Calculated properties

Compound; Space group; Functional; Transverse speed of sound in a polycrystal [km/s]; Elastic Debye temperature [K]
BaPbW2O6; Fm-3m, No. 225; PBEsol; 2.524; 361.5